Simulation summary

Formula, Space group, Method, Distance to the next conduction band [eV], Hole mass [m_e], Hole density of states mass [m_e], Effective density of valence states at 300 K [per cm³], Distance to the next valence band [eV]
Ba2SrUO6, "R-3, No. 148", DFT-r2SCAN, 0.75, 2.8, 9.8, 7.7e+20, 0.00
TlCeO(PO4), "C2/c, No. 15", DFT-r2SCAN, 0.00, 2.8, 2.9, 1.2e+20, 0.28
CaCe(BO3)2, R-3, DFT-r2SCAN, 0.14, 5.8, 11, 9.5e+20, 0.05
MgScNpO6, "P-31c, No. 163", DFT-r2SCAN, 0.00, 3.5, 4.6, 2.5e+20, 0.21
NH4La(SO4)2, "P2_1/m, No. 11", DFT-r2SCAN, 0.00, 12, 9.4, 7.2e+20, 0.00
LiCeCl5, "C2/c, No. 15", r2SCAN+rVV10, 0.00, 7.2, 13, 1.2e+21, 0.00
NaLi2LaBr6, "R3, No. 146", r2SCAN+rVV10, 0.04, 4.4, 5.1, 2.9e+20, 0.01
SrCeGe2O7, "C2, No. 5", DFT-r2SCAN, 0.15, 6.5, 9.6, 7.5e+20, 0.03
SrCe(PO4)2, "C2/m, No. 12", DFT-r2SCAN, 0.11, 4.3, 6.7, 4.3e+20, 0.19
AgNpO4, P21/c, DFT-r2SCAN, 0.00, 3.0, 6.6, 4.2e+20, 0.13